Calculated properties

When Mo (Im-3m) (in tension along [210], other stresses relaxed) is calculated with r2SCAN meta-GGA, the shortest Mo–Mo bond length at peak stress among bonds present in the unstrained crystal is 2.65 angstrom and the length of the longest original Mo–Mo bond at the stress maximum is 3.45 angstrom.